Computed values

r²SCAN run on Sc5Co4Pd in P4/mmm (remark: doubtful: the cells may be in different spin or electronic states, so their differences needn't come from the stated change) finished: density of states within about 0.2 eV of the Fermi level = 0.482 states/eV per atom
HSE06 run on BaCaZn2Ge2 in P-3m1, on the lattice of BaCaZn2Sn2 finished: density of states within about 0.2 eV of the Fermi level = 0.055 states/eV per atom
rev-vdW-DF2 run on Pd2AuIn in P4/mmm finished: density of states within about 0.2 eV of the Fermi level = 0.179 states/eV per atom
MS1 run on Sc6Al2CN in Fm-3m finished: density of states within about 0.2 eV of the Fermi level = 0.320 states/eV per atom